Calculated properties

r2SCAN meta-GGA predicts that a Sn-for-Cr substitution in AlB2-type chromium diboride (#191) (dopant: Sn, 25%) has a lattice parameter a of 3.021 Å, a lattice parameter c of 3.368 Å, an average bond length at the dopant site (12 nearest neighbors) of 2.451 Å and a relative change in volume per atom of 13.28 %.
HSE06 hybrid DFT gives a vanadium-for-Si substitution in monoclinic Cu2SiS3 (#9) (dopant: V, 12.5%) a lattice parameter a of 6.361 Å, a unit-cell parameter b of 11.23 Å, a lattice parameter c of 6.325 Å, an average bond length at the dopant site (4 nearest neighbors) of 2.247 Å and a relative change in volume per atom of 0.493 %.
r2SCAN meta-GGA predicts that tetragonal LaZrAs (#129) has a lattice parameter a of 4.238 Å and a lattice parameter c of 8.316 Å.
r2SCAN meta-GGA predicts that an As-for-N substitution in tetragonal Li8N2Te (#109) (substituted fraction x = 1/8) has a lattice parameter a of 7.327 Å, a lattice parameter c of 10.38 Å, an average bond length at the dopant site (9 nearest neighbors) of 2.457 Å and a relative change in volume per atom of 6.435 %.
r2SCAN meta-GGA gives Co5Pt3Pd2 (P4/mmm) a lattice parameter a of 2.664 Å and a lattice parameter c of 18.70 Å.
r2SCAN meta-GGA predicts that a Ti-for-Hg substitution in beta-mercury(II) sulfide (substituted fraction x = 1/27) has a lattice parameter a of 5.930 Å, an average bond length at the dopant site (4 nearest neighbors) of 2.345 Å and a relative change in volume per atom of 0.027 %.
r2SCAN meta-GGA gives a Cd-for-In substitution (site 1 of 5) in monoclinic In5Ga2P6As (#8) (dopant: Cd, 10%) a lattice parameter a of 13.55 Å, a unit-cell parameter b of 4.081 Å, a lattice parameter c of 12.43 Å, an average bond length at the dopant site (4 nearest neighbors) of 2.569 Å and a relative change in volume per atom of -0.262 %.
r2SCAN meta-GGA gives a Pb-for-Ru substitution (site 1 of 2) in orthorhombic Ru2Si (#62) (dopant: Pb, 6.25%) a lattice parameter a of 5.327 Å, a unit-cell parameter b of 4.075 Å, a lattice parameter c of 7.428 Å, an average bond length at the dopant site (13 nearest neighbors) of 2.826 Å and a relative change in volume per atom of 3.276 %.
r2SCAN meta-GGA gives Ti2Se3 (R-3) a lattice parameter a of 6.263 Å and a lattice parameter c of 17.98 Å.
r2SCAN meta-GGA predicts that tetragonal NbWMo6 (#123) has a lattice parameter a of 4.482 Å and a lattice parameter c of 6.340 Å.
r2SCAN meta-GGA gives Cu substituting for Ir in TaIrNiZn (I-4m2) (1 in 8) a lattice parameter a of 3.920 Å, a lattice parameter c of 7.194 Å, an average bond length at the dopant site (12 nearest neighbors) of 2.676 Å and a relative change in volume per atom of -0.323 %.
r2SCAN meta-GGA gives a Pt-for-Pd substitution in hexagonal VPd3 (#194) (substituted fraction x = 1/18) a lattice parameter a of 5.478 Å, a lattice parameter c of 4.452 Å, an average bond length at the dopant site (12 nearest neighbors) of 2.734 Å and a relative change in volume per atom of 0.166 %.